First-principles data

## antipolar orthorhombic (Pbca) HfO2, clamped to the polar phase's (101) plane at +3% biaxial strain, in its own lowest orientation
r²SCAN+rVV10 results
remark: not checked against measurements
total energy difference with respect to the Pca2_1 ferroelectric film: -9.2 meV per formula unit

## polar orthorhombic (Pca21) ZrO2 with La on 6.25% of the cation sites and Ta on 6.25% of the cation sites, in-plane cell vectors of the polar phase's (001) plane scaled by 0% biaxial strain, own orientation of lowest energy, one special quasi-random Zr28La2Ta2O64 cell
DFT-PBEsol results
remark: not checked against measurements
total energy difference with respect to the Pca2_1 ferroelectric film: 0.0 meV per formula unit